Computed values

* Hf1 N8 Si5 [I-4]: PET-MAD-S 1.6 (machine-learned potential) (remark: without LO-TO splitting) ω_max(Γ) 985 cm⁻¹
* tetragonal VIr: DFT-PBEsol (remark: without LO-TO splitting) ω_max(Γ) 251 cm⁻¹
* Au2 Bi1 Ga1 O4 [P-3m1]: DFT (LDA) (remark: without LO-TO splitting) ω_max(Γ) 672 cm⁻¹
* Cu1 Ga2 In1 O4 [P-6m2]: DFT-PBEsol (remark: without LO-TO splitting) ω_max(Γ) 720 cm⁻¹
* Al1 In1 N2 [P3m1], -1% (11-20) biaxial strain: DFT-PBEsol (remark: without LO-TO splitting) ω_max(Γ) 721 cm⁻¹
* CsB2C6 [Amm2]: PET-OMat-S (machine-learned potential) (remark: without LO-TO splitting) ω_max(Γ) 1337 cm⁻¹
* In1 Li1 Sb2 Sr2 [Pmn21]: PET-MAD-S 1.6 (machine-learned potential) (remark: without LO-TO splitting) ω_max(Γ) 308 cm⁻¹
* Cd1 Pb1 Se2 [P3m1]: PET-OMAD-S (machine-learned potential) (remark: without LO-TO splitting) ω_max(Γ) 178 cm⁻¹